HfCuSi2 (P4/nmm), -1.2% biaxial strain in the (001) plane by DFT (r2SCAN) → DOS within ~0.2 eV of EF 0.350 states/eV per atom, E_strain 3.340 meV per atom, average in-plane normal stress (+ tensile, − compressive) -3.184 GPa
Ti2AuB2 (Cmmm) by DFT (PBEsol) → V/N 11.5 Å^3/atom
pseudobrookite-type aluminum titanate by r2SCAN+D3(BJ)-ATM → theoretical minimum direct band gap 3.715 eV
hexagonal NaGeSb (P6₃mc, hexagonal), biaxial ε∥ = -1%, (0001) plane by DFT (LDA) → theoretical energy band gap 0.00 eV
Nb6Mo3W (Amm2) by DFT (PBEsol) → DOS within ~0.4 eV of EF 0.834 states/eV per atom, G_VRH 76.08 GPa, Young's modulus (Voigt–Reuss–Hill average) 205.0 GPa, ω_max(Γ) of the simulation cell 243.7 cm-1, excess enthalpy over a mechanical mixture of I4/mmm Nb₃Mo₂ and I4/mmm Nb₃W₂ 0.350 meV per atom, Poisson's ratio (Voigt–Reuss–Hill average) 0.347
tetragonal YHfZr₂ (P4/mmm, tetragonal) by hybrid DFT (HSE06) → elastic constant C13 60.67 GPa, elastic constant C33 99.10 GPa, elastic constant C44 41.20 GPa, Poisson's ratio (Voigt–Reuss–Hill average) 0.330, speed of sound (longitudinal, polycrystalline) 3.885 km s⁻¹, polycrystalline transverse sound velocity 1.955 km s⁻¹
FeNi2Te3 (R-3c) by PBEsol+SOC → net magnetic moment μ 0.36 μ_B/atom
Ca2Rh (I4/mcm) by DFT (r2SCAN) → c-axis resistivity–mean free path product 12.32 10⁻¹⁶ Ω m²
Mo3In (P4/mmm) by SOGGA → bulk elastic modulus 193 GPa
monoclinic AuSnIn₂ (Pm, monoclinic) by DFT (r2SCAN) → crystallographic density Dx 9.089 g/cm^3, avg. NN distance rNN 2.835 Å, lattice parameter a 4.420 Å, b lattice parameter 3.569 Å, unit-cell parameter c 6.688 Å, β (conventional cell) 109.2 degrees
trigonal Ca₃Se₂Te (P3̄m1, trigonal) by DFT (PBEsol) → electron effective mass m* 0.36 m0
hexagonal hafnium silicate (P6₃mc, hexagonal) by DFT (PBEsol) → lowest zone-centre optic mode frequency (negative when imaginary) 15.50 cm-1
rhombohedral PdAl (R3̄m, rhombohedral) by r2SCAN+SOC → DOS within ~0.4 eV of EF 0.308 states/eV per atom
trigonal lanthanum yttrium oxide (P3̄m1, trigonal), under 2.5 GPa pressure by DFT (PBEsol) → theoretical energy band gap 3.85 eV
rhombohedral Sn₆CSi₃ (R3m, rhombohedral) by DFT (LDA) (remark: doubtful: it includes the strain energy of another functional's geometry) → ΔEf 0.37 eV per atom
rhombohedral SnPb₃S₈ (R3̄, rhombohedral) by r2SCAN+rVV10 → hole conductivity effective mass (directional harmonic mean) 0.179 m0